Computed values

methylated a-SiO2 slab modeling SiOCH, bearing 2.8 Si-CH3 groups and 1.4 OH groups per nm², reaction AlH3(NMe3) → AlH3* + NMe3 (AlH3(NMe3) = trihydrido(trimethylamine)aluminium) at a full inhibitor layer of (dimethylamino)trimethylsilane (bound by SiMe3(NMe2) + H* → SiC3H9* + C2H7N; 0.7 per nm²), 1.45 nm² of surface per supercell; HSE06-D3(BJ)//r²SCAN+rVV10 (remark: not checked against measurements; one patch of a glass that a learned potential made; the slab may have a lower form); reaction energy from the separated reactants to the adsorbed products 0.16 eV; ΔE_rxn (separated reactants → separated products) 0.57 eV